When cubic CdO(001) surface [#225] (t_film = 18.8 Å) is calculated with DFT (r2SCAN), the valence band maximum below the vacuum level is 5.0 eV. When a two-dimensional (2D) nanosheet of monoclinic Sn2S3Se [#6] (2L) is calculated with HSEsol (remark: doubtful), the valence band maximum below the vacuum level is 6.7 eV. When trigonal Hg2ZnS2Se(11-20) surface [#156] (t_film = 8.3 Å) is calculated with HSEsol, the valence band maximum below the vacuum level is 6.2 eV. When tetragonal SnGeO4(100) surface [#113] (t_film = 6.9 Å) is calculated with DFT-PBE, the valence band maximum below the vacuum level is 8.0 eV. We ran PBE0@PBE on monoclinic MgCd2ZnTe4(010) surface [#8] (t_film = 4.6 Å) and found that its valence band maximum below the vacuum level is 6.4 eV. We ran DFT-PBE on cubic AlP(110) surface (t_film = 9.7 Å) and found that its valence band maximum below the vacuum level is 5.7 eV. When monoclinic GeSiO4(001) surface [#14] (t_film = 9.4 Å) is calculated with DFT-PBEsol, the valence band maximum below the vacuum level is 7.2 eV. When rhombohedral InGaNAs(11-20) surface [#160] (t_film = 5.6 Å) is calculated with DFT-PBE, the valence band maximum below the vacuum level is 4.7 eV. When CuPt-ordered InAlP2(11-20) surface (t_film = 8.0 Å) is calculated with AM05, the valence band maximum below the vacuum level is 5.3 eV. In experiments on the (110) surface of GaP (F-43m), the ionisation energy is 5.98 eV (single crystal, (110) face, 1x1 surface). When the (110) surface of zinc-blende GaP [F-43m] (3.8 Å film) is calculated with SCAN, the valence band maximum below the vacuum level is 5.8 eV. When the (010) surface of alumotantite (AlTaO4) (t_film = 5.6 Å) is calculated with DFT-PBE, the valence band maximum below the vacuum level is 7.5 eV. We ran PBE+D3(BJ) on a two-dimensional (2D) nanosheet of monoclinic BiSb3Se2Te4 [#8] (2L) and found that its valence band maximum below the vacuum level is 4.9 eV. When a neutral Sn vacancy defect in a sheet of ZrSn2S6 (periodic cell with 27 atoms) is calculated with DFT (r2SCAN) (remark: doubtful), the valence band maximum below the vacuum level is 6.5 eV. We ran DFT (LDA) on a sheet of SnPtSe4 [C2/m] (1 layer) and found that its valence band maximum below the vacuum level is 5.7 eV. We ran DFT-PBE on trigonal Ga2AlSb3(11-20) surface [#156] (t_film = 6.6 Å) and found that its valence band maximum below the vacuum level is 4.7 eV. We ran DFT (r2SCAN) on trigonal B3As2Sb(11-20) surface [#156] (t_film = 7.0 Å) and found that its valence band maximum below the vacuum level is 5.2 eV.